Computed values

Within WC, CoVSrP2(100) surface [I-4m2] (5.7 Å thick film) (remark: doubtful: it includes the strain energy of another functional's geometry) is found to have a surface formation energy of 1.71 J/m².